(0001) surface of β-Si3N4 with NH2 and NH coverages of 6.0 and 6.0 nm⁻², Cl atom (in BClH3N2; bonded to B; accepting an H bond from N) of the adsorbed product of the step N-BCl2* + N2H4 → N-BCl(NHNH2)* + HCl (earlier: BCl3 binds at N-H and loses Cl as HCl), adsorbed at an areal density of 0.67/nm² by r2SCAN+rVV10 (remark: the product may have lower forms) => bonded Cl–B distance 1.81 Å, H···A contact length of the accepted hydrogen bond (D = N) 2.53 Å, height relative to the topmost heavy atom of the surface before adsorption 2.1 Å